{"compound": "SiO₂(101) (α-cristobalite, 4.9 single silanols/nm²)", "system": "band of the O-H stretch of weakly hydrogen-bonded OH bonded to Si (one mode per cell) at the reacting site after the step O-H* + Ir(MeCp)(chd) → O-Ir(chd)* + MeCpH (chd = 1,3-cyclohexadiene), in-plane cell area of 1.6 nm²", "method": "rev-vdW-DF2", "remark": "not checked against measurements; the product may have lower forms", "absolute IR intensity A per cell (E-field perpendicular to the surface) [km/mol]": 2.0}